DFT results

r2SCAN predicts that a periodically ordered alloy containing 1 Sn_Si per 32 Si lattice sites in Si in No. 227 (neutral Si31Sn supercell, space group I-43m, (111)[11-2] shear, all other stress components relaxed) (remark: not checked against measurements; earlier instabilities weren't tested) has an ideal shear strength (first maximum of the true stress) of 8.70 GPa, an engineering shear strain γ at the ideal shear strength of 31.5 % and a relative change in ideal shear strength τ_max vs. the pure host of -8.0 %. PBEsol gives a periodically ordered alloy containing 1 Be_Al per 8 Al lattice sites in AlN in No. 186 (wurtzite, charge-neutral Al7BeN8 supercell, space group P3m1, (10-10)[-12-10] shear, other stress components relaxed) (remark: not checked against measurements; earlier instabilities weren't tested) an ideal shear strength (first maximum of the true stress) of 14.4 GPa, an engineering shear strain γ at the ideal shear strength of 21 % and a relative change in ideal shear strength τ_max vs. the pure host of -14.5 %. r2SCAN gives rhombohedral Al2O3 in No. 167 (corundum prototype, shear system (0001)[-1100], all other strains free to relax) (remark: this method missed its lab check; in r2SCAN an instability sets in before the peak) an ideal shear strength (first maximum of the true stress) of 23.4 GPa and a theoretical shear strength normalised by the shear modulus of 0.155. r2SCAN gives C in Fd-3m (under a constant hydrostatic pressure of 8 GPa, in shear on (111) along [11-2], other stresses relaxed, stress and strain counted from the hydrostatic state) (remark: not checked against measurements) an ideal shear strength (first maximum of the true stress) of 101.2 GPa and an engineering shear strain γ at the ideal shear strength of 33.2 %.